Calculations on AlGaP2 (#115) with WC (remark: doubtful: it includes the strain energy of another functional's geometry) yield an energy relative to the composition-weighted average of GaP and AlP in their F-43m forms of 3.781 meV atom⁻¹.